Simulation summary

* Lu$_{2}$Bi$_{2}$In$_{2}$S$_{9}$ [P2$_{1}$/m, monoclinic]: r2SCAN+rVV10 volume per atom 24.1 Å^3/atom
* Au$_{2}$SiO$_{3}$(110) [P4$_{1}$, tetragonal]: r²SCAN surface formation energy 0.81 J/m^2
* ZnAl$_{31}$As$_{31}$Po [R3m, rhombohedral]: r2SCANh volume per atom 23.0 Å^3/atom
* Ga$_{8}$Ti$_{8}$O$_{27}$S [P1, triclinic], gap: HSE06, wavelength: 589, thickness: 500: r2SCAN with independent particles and HSE06's gap, where absorption reaches 1 per μm (remark: by direct transitions alone, 0.05 eV above the indirect gap) threshold energy hν for an absorption coefficient of 1 per micron 3.96 eV